DFT results

According to DFT (r2SCAN), YScSe₃ (Pnma) has a Se rms displacement from equilibrium along a, ⟨u_a²⟩^(1/2), at 298 K of 0.092 Å, a Se rms displacement from equilibrium along b, ⟨u_b²⟩^(1/2), at 298 K of 0.111 Å and an rms vibrational amplitude of selenium in the c direction at 298 K of 0.102 Å.

At the r²SCAN+U level, LiU₃O₈ (Amm2) shows an O rms displacement from equilibrium along a, ⟨u_a²⟩^(1/2), at 298 K of 0.103 Å, an O rms displacement from equilibrium along b, ⟨u_b²⟩^(1/2), at 298 K of 0.096 Å and an rms vibrational amplitude of oxygen in the c direction at 298 K of 0.095 Å.

According to r²SCAN+U, KFe(SO4)2·H2O (P21/m) has a H rms displacement from equilibrium along a, ⟨u_a²⟩^(1/2), at 298 K of 0.246 Å, a H rms displacement from equilibrium along b, ⟨u_b²⟩^(1/2), at 298 K of 0.261 Å, an rms vibrational amplitude of hydrogen in the c direction at 298 K of 0.196 Å, a S rms displacement from equilibrium along a, ⟨u_a²⟩^(1/2), at 298 K of 0.099 Å, a S rms displacement from equilibrium along b, ⟨u_b²⟩^(1/2), at 298 K of 0.084 Å and an rms vibrational amplitude of sulfur in the c direction at 298 K of 0.114 Å.

At the r²SCAN+rVV10 level, Ba₃Zn₂P₄ (C2/m) shows a P rms displacement from equilibrium along a, ⟨u_a²⟩^(1/2), at 298 K of 0.089 Å, a P rms displacement from equilibrium along b, ⟨u_b²⟩^(1/2), at 298 K of 0.109 Å and an rms vibrational amplitude of phosphorus in the c direction at 298 K of 0.094 Å.